Computed values

ωB97X-D3(BJ) predicts that gaseous Ga(vinyl)2⁺ (singlet, cation of: divinylgallium) has a Hirshfeld charge on the Ga atom of 0.83 e and a Hirshfeld charge on each vinyl ligand of 0.09 e.

ωB97X-D3(BJ) predicts that gaseous GaH2(NH2)⁺ (doublet, cation of: amidodihydridogallium) has a Hirshfeld charge on the Ga atom of 0.69 e, a Hirshfeld charge on each lone H on the central Ga of -0.04 e, a Hirshfeld charge on the amido ligand of 0.39 e, a Hirshfeld spin population on the Ga atom of 0.03, a Hirshfeld spin population on each lone H on the central Ga of 0.02 and a Hirshfeld spin population on the amido ligand of 0.93.

ωB97X-D3(BJ) predicts that gaseous GaEt2⁻ (singlet, anion of: diethylgallium) has a Hirshfeld charge on the Ga atom of -0.17 e and a Hirshfeld charge on each ethyl ligand of -0.41 e.

ωB97X-D3(BJ) predicts that gaseous Ga(allyl)⁻ (doublet, rearranged, anion of: (allyl)gallium) (remark: more diffuse functions might bind the anion more; the ion is at best metastable) has a Hirshfeld charge on the Ga atom of -0.44 e and a Hirshfeld spin population on the Ga atom of 0.84.

ωB97X-D3(BJ) gives gaseous GaCl2Br⁻ (doublet, anion of: bromodichlorogallium) a Hirshfeld charge on the Ga atom of 0.13 e, a Hirshfeld charge on each Cl atom of -0.38 e, a Hirshfeld charge on the Br atom of -0.38 e, a Hirshfeld spin population on the Ga atom of 0.67, a Hirshfeld spin population on each Cl atom of 0.10 and a Hirshfeld spin population on the Br atom of 0.12.

ωB97X-D3(BJ) predicts that gaseous GaMe(O2CH) (name: (formato)(methyl)gallium) has a Hirshfeld charge on the Ga atom of 0.39 e, a Hirshfeld charge on the methyl ligand of -0.12 e, a Hirshfeld charge on the formato ligand of -0.28 e, a Hirshfeld spin population on the Ga atom of 0.73, a Hirshfeld spin population on the methyl ligand of 0.17 and a Hirshfeld spin population on the formato ligand of 0.10.

ωB97X-D3(BJ) predicts that gaseous GaCl2(OH2)⁺ (singlet, cation of: aquadichlorogallium) has a Hirshfeld charge on the Ga atom of 0.71 e, a Hirshfeld charge on each Cl atom of -0.05 e and a Hirshfeld charge on the aqua ligand of 0.38 e.

ωB97X-D3(BJ) predicts that gaseous Ga(EtCp)Me (name: (ethylcyclopentadienyl)(methyl)gallium) has a Hirshfeld charge on the Ga atom of 0.28 e, a Hirshfeld charge on the ethylcyclopentadienyl ligand of -0.15 e, a Hirshfeld charge on the methyl ligand of -0.13 e, a Hirshfeld spin population on the Ga atom of 0.60, a Hirshfeld spin population on the ethylcyclopentadienyl ligand of 0.15 and a Hirshfeld spin population on the methyl ligand of 0.25.

ωB97X-D3(BJ) gives gaseous Ga(OAc) (name: (acetato)gallium) a Hirshfeld charge on the Ga atom of 0.33 e and a Hirshfeld charge on the acetato ligand of -0.33 e.

ωB97X-D3(BJ) gives gaseous GaMe2(NHtBu)⁺ (doublet, cation of: (tert-butylamido)dimethylgallium) a Hirshfeld charge on the Ga atom of 0.62 e, a Hirshfeld charge on each methyl ligand of -0.05 e, a Hirshfeld charge on the tert-butylamido ligand of 0.48 e, a Hirshfeld spin population on the Ga atom of 0.02, a Hirshfeld spin population on each methyl ligand of 0.02 and a Hirshfeld spin population on the tert-butylamido ligand of 0.94.

ωB97X-D3(BJ) gives gaseous GaMe(OH2)⁻ (doublet, in loosely held pieces, anion of: aqua(methyl)gallium) (remark: more diffuse functions might bind the anion more; the ion is at best metastable) a Hirshfeld charge on the Ga atom of -0.45 e and a Hirshfeld spin population on the Ga atom of 0.86.

ωB97X-D3(BJ) predicts that gaseous GaMe(iBu)⁻ (singlet, anion of: isobutyl(methyl)gallium) has a Hirshfeld charge on the Ga atom of -0.17 e, a Hirshfeld charge on the methyl ligand of -0.38 e and a Hirshfeld charge on the isobutyl ligand of -0.44 e.